Simulation summary

We ran r2SCAN on Ni₂Ir₃Zn₃ (space group Amm2, #38) and found that its density is 14.05 g cm⁻³, its decomposition energy ΔEd (compound minus competing phases) is 143 meV/atom, its E_coh is 4.44 eV atom⁻¹ and its N(EF) is 0.75 per eV per atom.